Calculated properties

compound; space group; theory; result
Rh3In2Ga; Cmmm, No. 65; r2SCAN; "Rh 4d orbital occupancy per atom 8.5; centroid of the occupied Rh 4d PDOS (EF = 0) -2.59 eV; In 5s orbital occupancy per atom 0.9; centroid of the occupied In 5s PDOS (EF = 0) -7.10 eV; In 5p orbital occupancy per atom 2.0; centroid of the occupied In 5p PDOS (EF = 0) -4.33 eV"
HgTcO4F; C2/m; r²SCAN+rVV10; "F 2p orbital occupancy per atom 5.7; occupied F 2p band centre relative to the VBM -1.94 eV"
Sr2Ni4GeAs3; P-4m2, No. 115; r2SCAN; "Ni 3d orbital occupancy per atom 8.9; centroid of the occupied Ni 3d PDOS (EF = 0) -1.91 eV; Ge 4s orbital occupancy per atom 1.6; centroid of the occupied Ge 4s PDOS (EF = 0) -8.66 eV; Ge 4p orbital occupancy per atom 3.1; centroid of the occupied Ge 4p PDOS (EF = 0) -3.31 eV"
BaSr7Co2Fe6O24; Amm2, No. 38; r²SCAN+U; "O 2p orbital occupancy per atom 5.1; centroid of the occupied O 2p PDOS (EF = 0) -2.48 eV"
RhPt3Cu; P21/m, No. 11; r2SCAN; "Rh 4d orbital occupancy per atom 8.2; centroid of the occupied Rh 4d PDOS (EF = 0) -2.81 eV; Pt 5d orbital occupancy per atom 9.0; centroid of the occupied Pt 5d PDOS (EF = 0) -3.46 eV; Cu 3d orbital occupancy per atom 9.7; centroid of the occupied Cu 3d PDOS (EF = 0) -2.32 eV"
Hf3CuAl3Si2; P-62m, No. 189; r2SCAN; "Si 3p orbital occupancy per atom 3.0; centroid of the occupied Si 3p PDOS (EF = 0) -4.00 eV"
C4H12O3P2; C2/c, No. 15; r²SCAN+rVV10; "O 2p orbital occupancy per atom 5.0; occupied O 2p band centre relative to the VBM -2.18 eV"
FePd12Sn3; P4/mmm; r2SCAN; "Fe 3d orbital occupancy per atom 6.3; centroid of the occupied Fe 3d PDOS (EF = 0) -4.16 eV; Pd 4d orbital occupancy per atom 9.4; centroid of the occupied Pd 4d PDOS (EF = 0) -2.78 eV; Sn 5s orbital occupancy per atom 1.4; centroid of the occupied Sn 5s PDOS (EF = 0) -7.62 eV"
Ba3Au4Ge2; C2/m, No. 12; r2SCAN; "Ge 4p orbital occupancy per atom 3.6; centroid of the occupied Ge 4p PDOS (EF = 0) -2.01 eV"
ScCmO3; Pnma; r2SCAN; "O 2p orbital occupancy per atom 4.9; occupied O 2p band centre relative to the VBM -2.32 eV"
Ba2CuZn2P3; P63/mmc, No. 194; r2SCAN; "Ba 5p orbital occupancy per atom 6.0; occupied Ba 5p band centre relative to the VBM -13.89 eV; Cu 3d orbital occupancy per atom 9.8; occupied Cu 3d band centre relative to the VBM -3.14 eV; Zn 3d orbital occupancy per atom 10; occupied Zn 3d band centre relative to the VBM -7.66 eV"
BaPtZn2P; I4mm, No. 107; r2SCAN; "Ba 5p orbital occupancy per atom 6.0; centroid of the occupied Ba 5p PDOS (EF = 0) -13.30 eV; Pt 5d orbital occupancy per atom 9.3; centroid of the occupied Pt 5d PDOS (EF = 0) -3.14 eV; Zn 3d orbital occupancy per atom 10; centroid of the occupied Zn 3d PDOS (EF = 0) -7.31 eV"
HoNiO3 perovskite; Pnma, No. 62; r²SCAN+U; "Ho 5d orbital occupancy per atom 1.2; centroid of the occupied Ho 5d PDOS (EF = 0) -3.64 eV; Ni 3d orbital occupancy per atom 8.1; centroid of the occupied Ni 3d PDOS (EF = 0) -3.78 eV; O 2p orbital occupancy per atom 5.0; centroid of the occupied O 2p PDOS (EF = 0) -3.08 eV"
alfredopetrovite (Al2(SeO3)3·6H2O); -; r²SCAN+rVV10; "O 2p orbital occupancy per atom 5.0; occupied O 2p band centre relative to the VBM -3.10 eV"
Mn(PO4)F; P-1, No. 2; r²SCAN+U; "F 2p orbital occupancy per atom 5.5; occupied F 2p band centre relative to the VBM -4.52 eV"
Cs3VOF5; I4mm; r²SCAN+U; "Cs 5p orbital occupancy per atom 5.9; occupied Cs 5p band centre relative to the VBM -7.86 eV; V 3d orbital occupancy per atom 2.9; occupied V 3d band centre relative to the VBM -3.33 eV; O 2p orbital occupancy per atom 4.8; occupied O 2p band centre relative to the VBM -2.95 eV"
La5Ir2Pt; Cmcm, No. 63; r2SCAN; "La 5d orbital occupancy per atom 2.0; centroid of the occupied La 5d PDOS (EF = 0) -2.31 eV; La 4f orbital occupancy per atom 0.2; centroid of the occupied La 4f PDOS (EF = 0) -2.50 eV; Ir 5d orbital occupancy per atom 8.0; centroid of the occupied Ir 5d PDOS (EF = 0) -2.84 eV"
CuNi2Fe3(PO4)6; R3; r²SCAN+U; "P 3p orbital occupancy per atom 1.0; centroid of the occupied P 3p PDOS (EF = 0) -5.13 eV; O 2p orbital occupancy per atom 5.1; centroid of the occupied O 2p PDOS (EF = 0) -3.00 eV"
Co4Rh; I4/m, No. 87; r2SCAN; "Co 3d orbital occupancy per atom 7.7; centroid of the occupied Co 3d PDOS (EF = 0) -2.94 eV; Rh 4d orbital occupancy per atom 8.4; centroid of the occupied Rh 4d PDOS (EF = 0) -3.33 eV"
TlSrInF6; Imma; r2SCAN; "In 5p orbital occupancy per atom 0.5; occupied In 5p band centre relative to the VBM -3.32 eV; F 2p orbital occupancy per atom 5.7; occupied F 2p band centre relative to the VBM -2.07 eV"
CdPa2O6; Immm, No. 71; r2SCAN; "Cd 4d orbital occupancy per atom 10; occupied Cd 4d band centre relative to the VBM -6.29 eV; Pa 6d orbital occupancy per atom 1.5; occupied Pa 6d band centre relative to the VBM -3.44 eV; Pa 5f orbital occupancy per atom 1.5; occupied Pa 5f band centre relative to the VBM -1.83 eV"
C13H13ClFNO6; P21, No. 4; r²SCAN+rVV10; "N 2p orbital occupancy per atom 1.9; occupied N 2p band centre relative to the VBM -7.79 eV; Cl 3p orbital occupancy per atom 5.1; occupied Cl 3p band centre relative to the VBM -2.74 eV; F 2p orbital occupancy per atom 5.3; occupied F 2p band centre relative to the VBM -5.36 eV"
NbV4Cr5; P4/mmm, No. 123; r2SCAN; "Nb 4d orbital occupancy per atom 4.3; centroid of the occupied Nb 4d PDOS (EF = 0) -2.25 eV; V 3d orbital occupancy per atom 3.9; centroid of the occupied V 3d PDOS (EF = 0) -1.51 eV; Cr 3d orbital occupancy per atom 5.2; centroid of the occupied Cr 3d PDOS (EF = 0) -1.60 eV"
U2Ir2In; P4/mbm; r2SCAN; "U 6d orbital occupancy per atom 2.8; centroid of the occupied U 6d PDOS (EF = 0) -3.23 eV; U 5f orbital occupancy per atom 2.9; centroid of the occupied U 5f PDOS (EF = 0) -0.96 eV; Ir 5d orbital occupancy per atom 7.8; centroid of the occupied Ir 5d PDOS (EF = 0) -3.12 eV"
Sr2Ir4Ge3Sb; P-4m2, No. 115; r2SCAN; "Sb 5s orbital occupancy per atom 1.6; centroid of the occupied Sb 5s PDOS (EF = 0) -10.48 eV; Sb 5p orbital occupancy per atom 3.3; centroid of the occupied Sb 5p PDOS (EF = 0) -4.41 eV"
(H3O)C2O2Cl2F·5H2O; P-1; r²SCAN+rVV10; "Cl 3p orbital occupancy per atom 5.1; occupied Cl 3p band centre relative to the VBM -1.93 eV; F 2p orbital occupancy per atom 5.3; occupied F 2p band centre relative to the VBM -5.20 eV"
Ag2CuBr6; P21/c, No. 14; r²SCAN+U+rVV10; "Ag 4d orbital occupancy per atom 9.6; centroid of the occupied Ag 4d PDOS (EF = 0) -3.63 eV; Cu 3d orbital occupancy per atom 9.5; centroid of the occupied Cu 3d PDOS (EF = 0) -3.66 eV; Br 4p orbital occupancy per atom 5.4; centroid of the occupied Br 4p PDOS (EF = 0) -2.35 eV"
Sr4GaP4; P42/nmc, No. 137; r²SCAN+rVV10; "Ga 4s orbital occupancy per atom 1.0; centroid of the occupied Ga 4s PDOS (EF = 0) -7.29 eV; Ga 4p orbital occupancy per atom 2.1; P 3p orbital occupancy per atom 4.5; centroid of the occupied P 3p PDOS (EF = 0) -1.23 eV"
La2SeCl2; R-3m, No. 166; r²SCAN+rVV10; "Cl 3p orbital occupancy per atom 5.4; centroid of the occupied Cl 3p PDOS (EF = 0) -5.72 eV"
TiVRhIn; F-43m; r2SCAN; "Ti 3d orbital occupancy per atom 2.8; occupied Ti 3d band centre relative to the VBM -2.37 eV; V 3d orbital occupancy per atom 3.9; occupied V 3d band centre relative to the VBM -2.02 eV; Rh 4d orbital occupancy per atom 8.3; occupied Rh 4d band centre relative to the VBM -3.24 eV"
Ca3FeScSi3O12; Ia-3, No. 206; r²SCAN+U; "O 2p orbital occupancy per atom 5.2; occupied O 2p band centre relative to the VBM -2.30 eV"
K2NiTiSe4; C2/c, No. 15; r²SCAN+rVV10; "Se 4p orbital occupancy per atom 4.8; occupied Se 4p band centre relative to the VBM -1.99 eV"